Calculated properties

G0W0 from r2SCAN run on CuP2 (copper diphosphide) (space group P21/c), r2SCAN-optimized structure finished: calculated least direct gap = 1.46 eV
r2SCAN + SOC run on Cr5MnCo6 (space group Cmmm) finished: orbital moments (spins along a, Mn) = 0.013 μB, orbital moments (spins along c, Mn) = 0.013 μB